m-HfO2 (111) slab in vacuum (P21/c, 6 cation layers), bare, 1 Si replacing Hf per 49 Å² cell, dopants in the middle layers of the film by PBEsol on r2SCAN+rVV10 geometries (remark: not checked against measurements) => solution energy with α-cristobalite consumed and monoclinic HfO2 released 1.949 eV per Si, absolute difference in vacuum-level step between the doped and undoped films 0.26 eV